DFT results

1. hexagonal EuAg<sub>2</sub>Au<sub>3</sub> (P6/mmm): DFT (r2SCAN) (remark: doubtful) density of states N(E) averaged over approximately E<sub>F</sub> ± 0.4 eV 0.893 states/eV per atom, spin polarisation near the Fermi level 58.68 %
2. Fe2PtPd (Pmmm): DFT (PBE) total magnetic moment per atom 1.63 μB per atom
3. hexagonal ZnSnN<sub>2</sub> (zinc tin nitride) (P-6m2), (11-20) surface plane, 7.3 Å film: DFT (PBE) density of states N(E) averaged over approximately E<sub>F</sub> ± 0.2 eV 0.246 states/eV per atom
4. wurtzite lithium chloride (10-10) surface, 6.8 Å film: DFT (LDA) (remark: doubtful: it includes the strain energy of another functional's geometry) E<sub>surf</sub> 0.27 J m-2
5. monoclinic ordered InAs<sub>0.4</sub>Sb<sub>0.6</sub> (Cm): DFT (LDA) calculated gap between the highest occupied and lowest unoccupied levels 0.000 eV
6. rhombohedral ordered Sn<sub>0.4</sub>Si<sub>0.6</sub> (R3m), silicon-site phosphorus (P<sub>Si</sub>) (site 4 of 6), 16.7% P: DFT (PBEsol) density of states N(E) averaged over approximately E<sub>F</sub> ± 0.4 eV 0.343 states/eV per atom
7. orthorhombic LiH<sub>2</sub>N (Fddd): DFT (PBEsol) (remark: doubtful) length of lattice vector c 10.45 Å
8. tetragonal MgTaNbO<sub>6</sub> (101) surface (P-42<sub>1</sub>m), 8.4 Å film: DFT (PBEsol) nearest-neighbor distance averaged over all atoms 1.898 Å, height difference between the highest and lowest nuclei in the film 7.571 Å, minimum interatomic distance 1.794 Å